Computed values

Crystal; Symmetry; System; Method; Substitution energy [eV]
Ta4CuGa; I422; Ni substituting for Cu, 1 in 4; PET-OMat-S (machine-learned potential); -0.8